Computed values

Formula; Symmetry; Case; Functional; Result; experiment
SnNi3Ge2; P6/mmm; -; HSE06 hybrid DFT; near-Fermi-level density of states (DOS, window half-width ≈ 0.2 eV) 0.428 states/eV per atom; -
Y₃B₂; R-3m; keeping the Y₃C₂ lattice; LDA (VWN); near-Fermi-level density of states (DOS, window half-width ≈ 0.2 eV) 1.164 states/eV per atom; -
Au; -; uniaxial strain ε = +1% along [110]; r2SCAN meta-GGA; "near-Fermi-level density of states (DOS, window half-width ≈ 0.2 eV) 0.270 states/eV per atom; average band velocity magnitude at EF 14.26 10⁵ m/s; ħω_p (directional average) 9.140 eV; product of resistivity and electron mean free path, averaged over directions 8.521 10⁻¹⁶ Ω m²; E_strain 0.350 meV per atom; uniaxial stress (tension positive) 0.662 GPa"; unstrained Au (Fm-3m): plasma energy = 9 eV (approximate, Drude plasma energy)
IrAl₅; Pmmm; -; optB88-vdW; near-Fermi-level density of states (DOS, window half-width ≈ 0.2 eV) 0.362 states/eV per atom; -
NbO-type WN; -; -; r2SCAN meta-GGA; "near-Fermi-level density of states (DOS, window half-width ≈ 0.2 eV) 0.257 states/eV per atom; ħω_p (directional average) 5.527 eV; product of resistivity and electron mean free path, averaged over directions 11.75 10⁻¹⁶ Ω m²"; -
ScAgCd₂; Fm-3m; -; WC; "near-Fermi-level density of states (DOS, window half-width ≈ 0.2 eV) 0.454 states/eV per atom; average band velocity magnitude at EF 5.686 10⁵ m/s"; -
Na₂Rh; Fm-3m; -; DFT-LDA; "near-Fermi-level density of states (DOS, window half-width ≈ 0.2 eV) 1.910 states/eV per atom; average band velocity magnitude at EF 1.335 10⁵ m/s; spin polarization near the Fermi level -34.82 %; largest on-site spin moment 0.238 μ_B"; -
AlSe; Fm-3m; -; GGA-PBEsol; "near-Fermi-level density of states (DOS, window half-width ≈ 0.2 eV) 0.445 states/eV per atom; average band velocity magnitude at EF 8.796 10⁵ m/s"; -